Calculated properties

Y3PdZn2 (space group P4/mmm) | PET-OMat-S (machine-learned potential) | Voigt–Reuss–Hill shear modulus 31.58 GPa | polycrystalline Young's modulus (Hill) 81.80 GPa | C11 104.6 GPa | C12 51.44 GPa | C13 46.96 GPa | C33 99.40 GPa
ScPtCuAl (space group F4̄3m) | DFT (r2SCAN) | enthalpy of formation -0.87 eV per atom
HfO3 (space group Cmcm), -0.5% biaxial strain in the (010) plane | MS0 | onset of the high-absorption region (α ≥ 10/μm) 6.542 eV | 589 nm reflectivity 11.53 % | index of refraction at 589 nm 2.028 | imaginary refractive index (589 nm) 0.000 | index of refraction at 193 nm 2.636 | imaginary refractive index (193 nm) 0.121
Zr₄VN₅ (space group R3̄m) | PET-OMAD-S (machine-learned potential) | enthalpy of formation -1.77 eV per atom